Within harmonic transition-state theory on RPBE//rev-vdW-DF2, the surface reaction CH3C(C)CHCCH3(ads) + O(ads) → CH3C(C)CHCCH2(ads) + OH(ads) on Ru(0001) is found to have a log₁₀(k1/s⁻¹), forward step, per site with θ = 1 for each adsorbed reactant, T = 200 °C of -0.9, a log₁₀(k1/s⁻¹), forward step, per site with θ = 1 for each adsorbed reactant, T = 300 °C of 1.6, a log₁₀(k1/s⁻¹), forward step, per site with θ = 1 for each adsorbed reactant, T = 400 °C of 3.3 and a log10 kb (s⁻¹ per site, unit coverages) at 300 °C of 5.1. Within harmonic transition-state theory on RPBE//rev-vdW-DF2, the dissociation of adsorbed MoBr4 into adsorbed MoBr3 and Br on I-precovered Mo(110) (5.3 I atoms per nm²) (simulation cell of 1.12 nm² in the surface plane) (remark: the layer rearranges into a higher form than its reference, and a lower one may exist; the barrier may be too high, as the path starts above the reactants' lowest state; the barrier may be too low, as DFT didn't follow the whole path) is found to have a log10 of the forward rate coefficient in s⁻¹ at 200 °C of 0.1, a log10 of the forward rate coefficient in s⁻¹ at 300 °C of 2.3, a log10 of the forward rate coefficient in s⁻¹ at 400 °C of 3.8 and a log10 kb (s⁻¹ per site, unit coverages) at 300 °C of -4.5.